Computed values

At the HSE06+D3 level, a sheet of Hf3S4Se2 [P31m] (3 layers) shows a theoretical band gap of 1.64 eV.

At the HISS level, Fe2Co3Ni4 [C2/m] shows a theoretical band gap of 0.00 eV.

At the r²SCAN level, AlAu₄GaLa₂Zn₂ [C222] shows a theoretical band gap of 0.00 eV.

According to BEEF-vdW, Au₄CuGa₂ [Pbam] has a theoretical band gap of 0.00 eV.